crystal	symmetry	functional	ΔHf [eV atom⁻¹]	measured
Zn8CdCu15BiGe7S32	P-4	r²SCAN	-0.5	-
Ba2LaO3 (barium lanthanum oxide)	Immm	r²SCAN	-2.9	-
SnSe	Cmcm	r2SCAN+rVV10	-0.4	SnSe (Pnma): formation enthalpy = -21.5 kcal/mol, or -0.466 eV/atom (298 K)
Ti8Al2Pb3N4 (titanium aluminum lead nitride)	Pm	r²SCAN	-1.0	-